{"formula": "NiPd3In4", "sg": "Im-3m", "xc": "SCAN", "remark": "doubtful: it includes the strain energy of another functional's geometry", "mixing enthalpy with respect to Pm-3m PdIn and Pm-3m NiIn [meV/atom]": 22.02}